First-principles data

| formula | symmetry | functional | remark | formation energy [eV per atom] |
|---|---|---|---|---|
| C3 Hf4 N3 Zr2 | C2/m | DFT (PBE) | doubtful: it includes the strain energy of another functional's geometry | -1.21 |
| Ir1 Ni1 Si2 | Pmn2₁ | DFT-LDA | doubtful: it includes the strain energy of another functional's geometry | -0.66 |
| WSSe | R3m | PET-MAD-S 1.6 (machine-learned potential) | doubtful: it includes the strain energy of another functional's geometry | -0.76 |
| C4 Ti3 W1 | R3̄m | r²SCAN+SOC | doubtful: it includes the strain energy of another functional's geometry | -0.80 |